DFT results

crystal, system, functional, remark, Ead (negative values indicate attraction to the surface) [eV]
SeEt2 adsorbed on α-cristobalite SiO2(101) with 4.9 single silanols per nm², "undissociated, 0.61 molecules/nm²", RPBE-D3//r2SCAN+rVV10, the same calculation in r2SCAN+rVV10 missed its lab check, -0.70
hydroxylated α-Al2O3(0001) (15.3 bridging OH per nm²) with adsorbed SiH2Br2, "undissociated, 0.73 molecules/nm²", ωB97M-V//r2SCAN+rVV10, not checked against measurements, -0.66
"Si(OEt)4 adsorbed on Si(100)-(2×1), with one F on each dimer atom", "undissociated, 0.85 molecules/nm²", ωB97M-V//r2SCAN+rVV10, "not checked against measurements; at best metastable, as a reacted form is lower in r2SCAN+rVV10", -0.67
CH4 on aminated m-HfO2(001) (3.8 bridging NH2 and 3.8 bridging OH per nm²), "undissociated, 0.95 molecules/nm²", ωB97M-V//r2SCAN+rVV10, "not checked against measurements; the surface is metastable, as it has a lower form", -0.24